Calculated properties

When the Pd2InGa (110) surface (P4/mmm, No. 123) (4.3 Å thin film) is calculated with r2SCAN, the surface energy is 0.95 J/m².